| Formula | Space group | Functional | Average volume per atom [Å^3/atom] |
|---|---|---|---|
| Bi₂Pb₂Ba | #164 | PBE+D3(BJ) | 38.2 |